When electrons in monazite-type CaSO$_4$ is calculated with r2SCAN + spin-orbit coupling, the max. power factor/τ (T = 300 K) is 2.9 ×10¹⁰ W/(m K² s), the max. power factor/τ (T = 600 K) is 8.4 ×10¹⁰ W/(m K² s) and the max. power factor/τ (T = 900 K) is 14 ×10¹⁰ W/(m K² s). We ran HSE06 + spin-orbit coupling on holes in HgCdTeSe [R3m] and found that its largest ratio of power factor to scattering time at 300 K with a thermopower of at least 100 μV/K in magnitude is 3.1 ×10¹⁰ W/(m K² s). When holes in C6H8O4Zn [P-1] is calculated with r2SCAN + spin-orbit coupling (remark: The holes are so heavy that they may hop rather than move in bands, which the calculation assumes), the max. power factor/τ (T = 300 K) is 4.5 ×10¹⁰ W/(m K² s), the max. power factor/τ (T = 600 K) is 5.8 ×10¹⁰ W/(m K² s) and the max. power factor/τ (T = 900 K) is 6.3 ×10¹⁰ W/(m K² s). When holes in cubic spinel CdIn$_2$O$_4$ is calculated with HSE06 + spin-orbit coupling, the max. power factor/τ (T = 300 K) is 34 ×10¹⁰ W/(m K² s), the max. power factor/τ (T = 600 K) is 42 ×10¹⁰ W/(m K² s) and the max. power factor/τ (T = 900 K) is 51 ×10¹⁰ W/(m K² s). When electrons in cubic CsSnCl$_3$ [No. 221] is calculated with r2SCAN + spin-orbit coupling (remark: The undoped crystal's own electrons and holes change the coefficient by 10 μV/K or more up to 10¹⁸ per cm³ at 900 K, and the second set's often at heavier doping and lower temperature too. Those values hang on the gap, and on giving electrons and holes the same relaxation time. r2SCAN usually makes a gap too narrow. HSE06 gives these bands a gap of 0.81 eV), the max. power factor/τ (T = 300 K) is 3.8 ×10¹⁰ W/(m K² s), the max. power factor/τ (T = 600 K) is 17 ×10¹⁰ W/(m K² s) and the max. power factor/τ (T = 900 K) is 38 ×10¹⁰ W/(m K² s). When electrons in Sr$_6$CaSn(BO$_3$)$_6$ [No. 148] is calculated with HSE06 + spin-orbit coupling, the max. power factor/τ (T = 300 K) is 3.2 ×10¹⁰ W/(m K² s), the max. power factor/τ (T = 600 K) is 8.3 ×10¹⁰ W/(m K² s) and the max. power factor/τ (T = 900 K) is 13 ×10¹⁰ W/(m K² s). We ran r2SCAN + spin-orbit coupling on electrons in Ag$_2$MgScF$_7$ [No. 44] and found that its max. power factor/τ (T = 300 K) is 3.2 ×10¹⁰ W/(m K² s), its max. power factor/τ (T = 600 K) is 9.0 ×10¹⁰ W/(m K² s) and its max. power factor/τ (T = 900 K) is 16 ×10¹⁰ W/(m K² s). We ran HSE06 + spin-orbit coupling on electrons in AgMgGaTe$_3$ [No. 8] and found that its max. power factor/τ (T = 300 K) is 7.1 ×10¹⁰ W/(m K² s), its max. power factor/τ (T = 600 K) is 23 ×10¹⁰ W/(m K² s) and its max. power factor/τ (T = 900 K) is 38 ×10¹⁰ W/(m K² s). We ran HSE06 + spin-orbit coupling on electrons in ZnIn$_2$SnO$_6$ [No. 146] and found that its max. power factor/τ (T = 300 K) is 1.9 ×10¹⁰ W/(m K² s), its max. power factor/τ (T = 600 K) is 5.4 ×10¹⁰ W/(m K² s) and its max. power factor/τ (T = 900 K) is 9.7 ×10¹⁰ W/(m K² s). When electrons in LaAgMo$_2$O$_8$ [No. 82] is calculated with HSE06 + spin-orbit coupling, the max. power factor/τ (T = 300 K) is 9.2 ×10¹⁰ W/(m K² s), the max. power factor/τ (T = 600 K) is 17 ×10¹⁰ W/(m K² s) and the max. power factor/τ (T = 900 K) is 24 ×10¹⁰ W/(m K² s). We ran r2SCAN + spin-orbit coupling on electrons in Ta$_2$O$_5$ [No. 55] and found that its max. power factor/τ (T = 300 K) is 8.4 ×10¹⁰ W/(m K² s), its max. power factor/τ (T = 600 K) is 24 ×10¹⁰ W/(m K² s) and its max. power factor/τ (T = 900 K) is 39 ×10¹⁰ W/(m K² s). When holes in BaYAgSe$_2$S [No. 63] is calculated with HSE06 + spin-orbit coupling, the largest ratio of power factor to scattering time at 300 K with a thermopower of at least 100 μV/K in magnitude is 5.2 ×10¹⁰ W/(m K² s) and the largest ratio of power factor to scattering time at 600 K with a thermopower of at least 100 μV/K in magnitude is 15 ×10¹⁰ W/(m K² s). We ran HSE06 + spin-orbit coupling on holes in ordered GeSe$_{0.25}$S$_{0.75}$ [No. 6] and found that its max. power factor/τ (T = 300 K) is 17 ×10¹⁰ W/(m K² s), its max. power factor/τ (T = 600 K) is 52 ×10¹⁰ W/(m K² s) and its max. power factor/τ (T = 900 K) is 86 ×10¹⁰ W/(m K² s). We ran HSE06 + spin-orbit coupling on holes in Na3CaMg3AlF14 [R-3m] (remark: The holes are so heavy that they may hop rather than move in bands, which the calculation assumes) and found that its max. power factor/τ (T = 300 K) is 3.8 ×10¹⁰ W/(m K² s), its max. power factor/τ (T = 600 K) is 4.2 ×10¹⁰ W/(m K² s) and its max. power factor/τ (T = 900 K) is 4.6 ×10¹⁰ W/(m K² s). When electrons in PbFCl-type HoSF is calculated with HSE06, the max. power factor/τ (T = 300 K) is 3.0 ×10¹⁰ W/(m K² s), the max. power factor/τ (T = 600 K) is 8.4 ×10¹⁰ W/(m K² s) and the max. power factor/τ (T = 900 K) is 15 ×10¹⁰ W/(m K² s). When electrons in In2Ti2O7 [C2/m] is calculated with HSE06 + spin-orbit coupling, the largest ratio of power factor to scattering time at 300 K with a thermopower of at least 100 μV/K in magnitude is 15 ×10¹⁰ W/(m K² s).